Crystal, Symmetry, Case, Theory, Result
CoRhAl5, R3m, -, PET-OMat-S (machine-learned potential), elastic constant C44 47.10 GPa; Poisson's ratio (Voigt–Reuss–Hill average) 0.293; longitudinal acoustic velocity (polycrystalline average) 6.171 km/s; transverse sound velocity v_t of the polycrystalline aggregate 3.336 km/s; θ_D from elastic constants 452.7 K
monoclinic CKN5O2, Cc, -1.5% biaxial strain in the (001) plane, DFT (r2SCAN), volume 14 Å³ per atom